Computed values

At the rev-vdW-DF2 level, MoO2Cl2 adsorbed on Mo(110) with a precoverage of 3.6 CH3 nm⁻² (1.12 nm² cell) shows a d_min(Mo_ads-Mo_surf) of 2.34 Å, a shortest adsorbate-to-substrate Cl–Mo bond distance of 2.57 Å, a shortest adsorbate-to-substrate O–Mo bond distance of 2.08 Å, a length of the longest Mo-Cl bond within the adsorbed species of 2.62 Å and a length of the longest Mo-O bond within the adsorbed species of 2.08 Å.